Computed values

With HSE06 on r2SCAN geometries, we obtain for a Zn atom (bonded to 4 O at 1.94 to 2.01 Å) (the higher in coupling of 2 such) in amorphous In-Zn mixed oxide with a molar In-to-Zn ratio of 1:5 (non-defective cell, melt-quench realization 6) (remark: such values missed their lab check; a learned potential made the glass; the sign means little, as η is near 1) a QCC C_Q for Zn-67 of 19.2 MHz.
With r²SCAN, we obtain for a Zn atom (bonded to 3 O at 1.89 to 1.96 Å) in amorphous In-Ga-Zn oxide (In:Ga:Zn = 3:1:1) (defect-free, quenched sample 8) (remark: such values missed their lab check; a learned potential made the glass) a QCC C_Q for Zn-67 of 48.8 MHz and a quadrupolar asymmetry of 0.31.
With HSE06 on r2SCAN geometries, we obtain for a Zn atom (bonded to 4 O; to 3 O without the defect; 3.93 Å from the defect) at an O vacancy holding one H (charge +1; as H on metal; the missing O was bonded to 2 Ga and 1 Zn; nearest metals Ga at 1.7 Å, Zn at 3.0 Å, Ga at 3.0 Å, Ga at 3.2 Å and Ga at 3.5 Å) in amorphous Ga-Zn oxide (Ga:Zn = 2:1) (remark: such values missed their lab check; a learned potential made the glass; includes a lasting rearrangement of the glass) a QCC C_Q for Zn-67 of 41.2 MHz.
With HSE06 on r2SCAN geometries, we obtain for a Zn atom (bonded to 3 O; to 5 O without the defect; 2.56 Å from the defect) at an O vacancy (charge +2; the missing O was bonded to 1 Ga and 3 Zn; nearest metals Zn at 2.2 Å, Ga at 2.3 Å, Zn at 2.5 Å, Zn at 2.6 Å and Ga at 3.1 Å) in amorphous In-Ga-Zn oxide (In:Ga:Zn = 1:3:6) (remark: such values missed their lab check; a learned potential made the glass; includes a lasting rearrangement of the glass) a QCC C_Q for Zn-67 of 40.2 MHz.
With HSE06 on r2SCAN geometries, we obtain for a Zn atom (bonded to 4 O; 3.20 Å from the defect) at an O vacancy with one H 2.5 Å away (charge -1; as H on metal; the missing O was bonded to 2 Ga and 1 Zn; the metals nearest to the vacant site are Ga at 1.4 Å, Zn at 1.6 Å, Ga at 2.9 Å, Ga at 3.4 Å and Zn at 3.4 Å) in a-InGaZnO (In:Ga:Zn = 2:3:1) (remark: such values missed their lab check; a learned potential made the glass; metals trap two of the electrons, and in HSE06 such forms are almost never as stable as charge +1) a QCC C_Q for Zn-67 of -36.7 MHz.
Calculations on a Zn atom (bonded to 4 O; 3.42 Å from the defect) at interstitial H (charge +1; as a hydroxyl; nearest metals Zn at 2.4 Å, Zn at 2.5 Å, In at 2.6 Å, Zn at 2.6 Å and Zn at 3.0 Å) in amorphous In-Zn oxide (In:Zn = 2:1) with HSE06 on r2SCAN geometries (remark: such values missed their lab check; a learned potential made the glass) yield a QCC C_Q for Zn-67 of -10.9 MHz.
Calculations on a Zn atom (with a share of the trapped electrons; neighbours O at 1.94, 2.10 and 2.14 Å; nearest metal Zn at 2.42 Å; 1.59 Å from the defect) at an O vacancy (charge 0; the missing O was bonded to 1 Ga and 2 Zn; nearest metals Zn at 1.6 Å, Zn at 1.6 Å, Ga at 2.4 Å, Zn at 2.7 Å and Zn at 2.8 Å) in amorphous Ga-Zn mixed oxide with a molar Ga-to-Zn ratio of 1:5 with r²SCAN (remark: such values missed their lab check; a learned potential made the glass; the sign means little, as η is near 1) yield a QCC C_Q for Zn-67 of 21.8 MHz and a quadrupolar asymmetry of 0.98.
Calculations on a Zn atom (bonded to 5 O at 1.95 to 2.30 Å) in amorphous Ga-Zn mixed oxide with a molar Ga-to-Zn ratio of 1:1 (non-defective cell, melt-quench realization 4) with HSE06 on r2SCAN geometries (remark: such values missed their lab check; a learned potential made the glass) yield a QCC C_Q for Zn-67 of 32.0 MHz.
Calculations on a Zn atom (bonded to 4 O at 1.96 to 2.00 Å) (the higher in coupling of 2 such) in a-InGaZnO (In:Ga:Zn = 1:4:1) (non-defective cell, melt-quench realization 3) with r²SCAN (remark: such values missed their lab check; a learned potential made the glass) yield a QCC C_Q for Zn-67 of 18.7 MHz and a quadrupolar asymmetry of 0.60.
Calculations on a Zn atom (bonded to 5 O; 3.58 Å from the defect) at an O vacancy holding one H (charge -1; as H on metal; the missing O was bonded to 2 In and 2 Zn; nearest metals In at 1.7 Å, Zn at 1.9 Å, In at 2.1 Å, Zn at 2.4 Å and Ga at 3.4 Å) in amorphous InGaZnO4 (cooled at 3 K/ps) with LAK on r2SCAN geometries (remark: such values missed their lab check; a learned potential made the glass; it may ionize in a larger cell; metals trap two of the electrons, and in HSE06 such forms are almost never as stable as charge +1) yield a QCC C_Q for Zn-67 of -16.6 MHz.
Calculations on a Zn atom (bonded to 5 O; 2.66 Å from the defect) at an O vacancy (charge 0; the missing O was bonded to 2 In and 2 Zn; nearest metals In at 1.4 Å, Zn at 1.7 Å, In at 2.6 Å, Zn at 2.7 Å and Zn at 3.0 Å) in amorphous In-Zn mixed oxide with a molar In-to-Zn ratio of 1:1 with HSE06 on r2SCAN geometries (remark: such values missed their lab check; a learned potential made the glass; it may ionize in a larger cell; the sign means little, as η is near 1) yield a QCC C_Q for Zn-67 of -15.4 MHz.
With HSE06 on r2SCAN geometries, we obtain for a Zn atom (bonded to 4 O and 1 H; to 5 O without the defect; 1.69 Å from the defect) at interstitial H (charge -1; as H on metal; nearest metals Zn at 1.7 Å, Zn at 1.7 Å, Zn at 2.5 Å, Zn at 2.7 Å and In at 3.0 Å) in amorphous In-Ga-Zn oxide (In:Ga:Zn = 2:1:3) (remark: such values missed their lab check; a learned potential made the glass; usually not the lowest form at this charge; includes a lasting rearrangement of the glass) a QCC C_Q for Zn-67 of -10.9 MHz.
Calculations on a Zn atom (with a share of the trapped electrons; neighbours O at 1.98, 2.04 and 2.14 Å; nearest metal Ga at 2.43 Å; 1.54 Å from the defect) at an O vacancy holding one H (charge -1; as H on metal; the missing O was bonded to 1 Ga and 2 Zn; nearest metals Zn at 1.5 Å, Ga at 1.6 Å, Zn at 1.9 Å, Ga at 3.2 Å and Zn at 3.2 Å) in amorphous Ga-Zn mixed oxide with a molar Ga-to-Zn ratio of 1:2 with r²SCAN (remark: such values missed their lab check; a learned potential made the glass; metals trap two of the electrons, and in HSE06 such forms are almost never as stable as charge +1) yield a QCC C_Q for Zn-67 of 24.8 MHz and a quadrupolar asymmetry of 0.43.
Calculations on a Zn atom (bonded to 5 O; to 4 O without the defect; 3.44 Å from the defect) at an O vacancy (charge +2; the missing O was bonded to 2 In and 2 Zn; nearest metals Zn at 2.2 Å, In at 2.5 Å, Zn at 2.6 Å, In at 2.6 Å and Zn at 3.3 Å) in amorphous In-Zn oxide (In:Zn = 1:2) with r²SCAN (remark: such values missed their lab check; a learned potential made the glass) yield a QCC C_Q for Zn-67 of -7.8 MHz and a quadrupolar asymmetry of 0.54.
Calculations on a Zn atom (bonded to 4 O at 1.90 to 2.13 Å) in a-InGaZnO (In:Ga:Zn = 1:1:2) (non-defective cell, melt-quench realization 8) with r²SCAN (remark: such values missed their lab check; a learned potential made the glass) yield a QCC C_Q for Zn-67 of 30.0 MHz and a quadrupolar asymmetry of 0.59.
With HSE06 on r2SCAN geometries, we obtain for a Zn atom (bonded to 4 O; to 5 O without the defect; 2.51 Å from the defect) at an O vacancy with one H 3.9 Å away (charge -1; as H on metal; the missing O was bonded to 1 In, 2 Ga and 1 Zn; the metals nearest to the vacant site are Ga at 1.8 Å, In at 2.0 Å, In at 2.2 Å, Zn at 2.5 Å and In at 3.2 Å) in a-InGaZnO (In:Ga:Zn = 1:2:1) (remark: such values missed their lab check; a learned potential made the glass; the structure isn't a minimum in HSE06; metals trap two of the electrons, and in HSE06 such forms are almost never as stable as charge +1) a QCC C_Q for Zn-67 of 21.0 MHz.
With LAK on r2SCAN geometries, we obtain for a Zn atom (bonded to 4 O; 3.62 Å from the defect) at an O vacancy holding two H (charge 0; as two H on metals; the missing O was bonded to 2 Ga and 2 Zn; nearest metals Zn at 1.9 Å, Ga at 2.0 Å, Ga at 2.1 Å, Zn at 2.4 Å and Zn at 3.4 Å) in a-InGaZnO (In:Ga:Zn = 1:3:2) (remark: such values missed their lab check; a learned potential made the glass) a QCC C_Q for Zn-67 of 25.0 MHz.
With LAK on r2SCAN geometries, we obtain for a Zn atom (bonded to 4 O; 2.30 Å from the defect) at an O vacancy holding one H (charge -1; as H on metal; the missing O was bonded to 1 In and 3 Zn; nearest metals Zn at 1.3 Å, In at 2.0 Å, Zn at 2.1 Å, Zn at 2.3 Å and Zn at 3.1 Å) in amorphous In-Zn mixed oxide with a molar In-to-Zn ratio of 1:3 (remark: such values missed their lab check; a learned potential made the glass; it may ionize in a larger cell; metals trap two of the electrons, and in HSE06 such forms are almost never as stable as charge +1) a QCC C_Q for Zn-67 of 25.9 MHz.
Calculations on a Zn atom (neighbours O at 1.97, 1.99 and 2.03 Å; H at 1.54 Å; nearest metal Zn at 2.97 Å; 1.54 Å from the defect) at an O vacancy with one H 2.6 Å away (charge -1; as H on metal; the missing O was bonded to 2 In and 2 Zn; the metals nearest to the vacant site are In at 1.6 Å, In at 1.9 Å, Zn at 2.6 Å, Zn at 2.7 Å and Zn at 2.9 Å) in amorphous In-Ga-Zn oxide (In:Ga:Zn = 5:1:6) with r²SCAN (remark: such values missed their lab check; a learned potential made the glass; it may ionize in a larger cell; metals trap two of the electrons, and in HSE06 such forms are almost never as stable as charge +1) yield a QCC C_Q for Zn-67 of -25.2 MHz and a quadrupolar asymmetry of 0.31.
With LAK on r2SCAN geometries, we obtain for a Zn atom (bonded to 4 O; 3.42 Å from the defect) at interstitial H (charge -1; as H on metal; nearest metals In at 1.8 Å, In at 1.9 Å, Zn at 2.7 Å, Zn at 3.4 Å and In at 3.4 Å) in a-InGaZnO (In:Ga:Zn = 5:1:3) (remark: such values missed their lab check; a learned potential made the glass; usually not the lowest form at this charge; includes a lasting rearrangement of the glass) a QCC C_Q for Zn-67 of -18.4 MHz.